Simulation summary

r²SCAN+rVV10 run on TlYbInTe3 (space group Cmcm) finished: ρ × λ (worst axis) = 290 ×10⁻¹⁶ Ω m², transport spin polarization = 28 %
DFT-r2SCAN run on ZrTa2Ru3 (space group P4/mmm) finished: ρ × λ (worst axis) = 23.2 ×10⁻¹⁶ Ω m²
DFT-r2SCAN run on La2CuAl7 (space group P4mm) finished: ρ × λ (worst axis) = 37.2 ×10⁻¹⁶ Ω m²
DFT-r2SCAN run on BaMg2Si2 (space group P21/m) finished: ρ × λ (worst axis) = 569 ×10⁻¹⁶ Ω m²
DFT-r2SCAN run on AgGa6 (space group P4/mmm) finished: ρ × λ (worst axis) = 11.1 ×10⁻¹⁶ Ω m²
DFT-r2SCAN run on YCu2F8 (space group I422) finished: ρ × λ (worst axis) = 82.7 ×10⁻¹⁶ Ω m², transport spin polarization = 100 %
DFT-r2SCAN run on BaIrP (space group Cmce) finished: ρ × λ (worst axis) = 79.5 ×10⁻¹⁶ Ω m²
DFT-r2SCAN run on CuGa3 (space group Immm) finished: ρ × λ (worst axis) = 12.3 ×10⁻¹⁶ Ω m²
DFT-r2SCAN run on PdCu6Ge2 (space group Immm) finished: ρ × λ (worst axis) = 29.9 ×10⁻¹⁶ Ω m²
DFT-r2SCAN run on Ti2MoRh (space group P4/mmm) finished: ρ × λ (worst axis) = 14.1 ×10⁻¹⁶ Ω m²
DFT-r2SCAN run on IrO2 (space group P42/mnm) finished: ρ × λ (worst axis) = 15.5 ×10⁻¹⁶ Ω m²
DFT-r2SCAN run on AcIrZn (space group P63/mmc) finished: ρ × λ (worst axis) = 18.2 ×10⁻¹⁶ Ω m²
DFT-r2SCAN run on NpCuPO (space group P4/nmm) finished: ρ × λ (worst axis) = 902 ×10⁻¹⁶ Ω m²
DFT-r2SCAN run on CaLaPd2Cu2 (space group P-3m1) finished: ρ × λ (worst axis) = 30.1 ×10⁻¹⁶ Ω m²
DFT-r2SCAN run on LaFe2Ga3 (space group Cmcm) finished: ρ × λ (worst axis) = 33.3 ×10⁻¹⁶ Ω m²
DFT-r2SCAN run on Sc2IrCu (space group P4/mmm) finished: ρ × λ (worst axis) = 13.6 ×10⁻¹⁶ Ω m²
DFT-r2SCAN run on TaVCr (space group Imma) finished: ρ × λ (worst axis) = 16.8 ×10⁻¹⁶ Ω m²
r²SCAN+rVV10 run on Ba2Ga3Bi2 (space group C2/m) finished: ρ × λ (worst axis) = 91.1 ×10⁻¹⁶ Ω m²
DFT-r2SCAN run on ScNi8P2 (space group C2/m) finished: ρ × λ (worst axis) = 17.3 ×10⁻¹⁶ Ω m²
DFT-r2SCAN run on La12MgCu5 (space group Immm) finished: ρ × λ (worst axis) = 37.7 ×10⁻¹⁶ Ω m²
DFT-r2SCAN run on Sr2Ca2Ni3C5 (space group C2/m) finished: ρ × λ (worst axis) = 150 ×10⁻¹⁶ Ω m²
DFT-r2SCAN run on Mn2Ni3Zn (space group P4/mmm) finished: ρ × λ (worst axis) = 13.8 ×10⁻¹⁶ Ω m², transport spin polarization = 89 %
r²SCAN+rVV10 run on PdAsSe3 (space group P21/m) finished: ρ × λ (worst axis) = 25.1 ×10⁻¹⁶ Ω m²
r²SCAN+rVV10 run on SnTeSe (space group Pmn21) finished: ρ × λ (worst axis) = 242 ×10⁻¹⁶ Ω m²